DFT results

crystal; space group; case; method; remark; result
ScTe; P63/mmc; -; DFT-PBE; -; N(E) within ~0.4 eV of E_F 0.643 states/eV per atom
Rb₂TeBr₃Cl₃; No. 42; -; DFT-PBE; -; electron effective mass 0.39 mₑ
β-salt of tartar; -; B(C), 12.5% B substitution; DFT-r2SCAN; -; "total spin moment per cell 1 Bohr magnetons; largest atomic spin magnetic moment 0.219 Bohr magnetons"
NbMoSe₄; No. 164; neutral V(Se) (site 3 of 4), 36-atom supercell; GFN1-xTB (tight binding); -; N(E) within ~0.4 eV of E_F 0.566 states/eV per atom
AuAsO₄; No. 15; neutral V(Au), 36 atoms per supercell, pure elements as reference; DFT-PBE; -; formation energy 4.9 eV
rock-salt aluminium nitride (110); -; 15.7-Å-thick slab; DFT-PBE; doubtful: it includes the strain energy of another functional's geometry; surface formation energy 3.2 J/m^2
Rb₂Pd₃Se₄; No. 70; -; r²SCAN+rVV10; -; "calculated largest energy gap near the Fermi level 1.077 eV; calculated highest occupied to lowest unoccupied eigenvalue gap 1.077 eV"
HfZr2N3; Pmmn; (010) surface, 9.2 Å film; DFT-PBE; -; surface formation energy 1.4 J/m^2